First-principles data

AlGa4In2As7 (Imm2, No. 44), in the unit cell of In2Ga4AlP7 by GGA-PBE -> calculated band gap 0.95 eV
CuAu-ordered GaAlN2 (P-4m2) by GW (G0W0@PBE) -> calculated band gap 4.30 eV
InTiZrN (P-6m2, No. 187), -2.25% (0001) biaxial strain by PW91 -> calculated band gap 0.00 eV
La2CrMnS6 (Fm-3m) by DFT-LDA -> calculated band gap 0.00 eV